Simulation summary

Crystal & Symmetry & System & Method & Remark & Result \\
\hline
wurtzite AlN & P63mc & interstitial Pt & r2SCAN with HSE06 band edges & further charges may be stable & unpaired electrons (charge -2) 0.00 \\
half-Heusler BiNiY & - & (100) surface plane, top layer half a layer of Ni, then YBi, from the bulk band edges & hybrid DFT (HSE06) & - & ionization potential 3.61 eV \\